{"compound": "intermediate that forms when the F⁻ ion cleaves the In–N bond of an aqueous InCl2(H2O)-NHIn(OH)2(H2O) cluster representing InN", "system": "3 further explicit waters, etchant at 1 mol/L, a path on which the metal first binds the new group; at this point: with the bond whole and a new group other than water on the metal", "method": "B3LYP-D4/C-PCM", "In-N bond distance (bond to the leaving group) [Å]": 2.211, "In–F distance to the incoming group [Å]": 2.131, "angle of the new bond relative to the bond to the leaving group [degrees]": 89}